First-principles data

Task: estimate the r²SCAN result for In3PdNi2Y3 (P-62m).
Answer: perceptual lightness L* 77, CIELAB a* -5, CIE 1976 b* coordinate 0.00 and chroma (C*ab) 5

Task: estimate the r²SCAN result for GaRhNi2 (P4/mmm).
Answer: perceptual lightness L* 81, CIELAB a* -3, CIE 1976 b* coordinate 1 and chroma (C*ab) 3

Task: estimate the r²SCAN result for Ir3ScB4 (P6_3/m).
Answer: perceptual lightness L* 77, CIELAB a* -2, CIE 1976 b* coordinate 3 and chroma (C*ab) 4

Q: What does r²SCAN give for TiAuGa2 (P4/mmm)?
A: The perceptual lightness L* is 76, the CIELAB a* is -1, the CIE 1976 b* coordinate is 2 and the chroma (C*ab) is 2.

Q: What does r²SCAN give for GaVNbC (P-3m1)?
A: The perceptual lightness L* is 76, the CIELAB a* is -1, the CIE 1976 b* coordinate is 0.00 and the chroma (C*ab) is 1.

Q: What does r²SCAN give for Al2InZr (P4/mmm)?
A: The perceptual lightness L* is 74, the CIELAB a* is -2, the CIE 1976 b* coordinate is -5 and the chroma (C*ab) is 5.

Q: What does r²SCAN give for Ba2Au4GeSi3 (P-4m2)?
A: The perceptual lightness L* is 77, the CIELAB a* is 1, the CIE 1976 b* coordinate is 6 and the chroma (C*ab) is 6.

Q: What does r²SCAN give for MgPd5 (Cmmm)?
A: The perceptual lightness L* is 84, the CIELAB a* is 0.00, the CIE 1976 b* coordinate is 3 and the chroma (C*ab) is 3.

Q: What does r²SCAN give for AlAg5 (Cm)?
A: The perceptual lightness L* is 93, the CIELAB a* is -2, the CIE 1976 b* coordinate is 8 and the chroma (C*ab) is 8.

Task: estimate the r²SCAN result for PdFe4Nb (F-43m).
Answer: perceptual lightness L* 82, CIELAB a* -2, CIE 1976 b* coordinate 6 and chroma (C*ab) 6

Task: estimate the r²SCAN result for BePd2 (I4/mmm).
Answer: perceptual lightness L* 81, CIELAB a* 0.00, CIE 1976 b* coordinate 2 and chroma (C*ab) 2

Task: estimate the r²SCAN result for Os2PrSi2 (I4/mmm).
Answer: perceptual lightness L* 69, CIELAB a* 0.00, CIE 1976 b* coordinate 2 and chroma (C*ab) 2